AlCo6Nb (P4/mmm, #123), neutral Al vacancy (VAl), supercell size: 32 atoms / LDA / average outward displacement of the defect's nearest neighbors -0.072 angstrom / maximum atomic displacement in the host lattice 0.081 angstrom